Calculated properties

Task: estimate the RPBE result for a film with its surfaces parallel to the (101̄0) planes of Sr (about 7 Å thick).
Answer: work function Φ 2.46 eV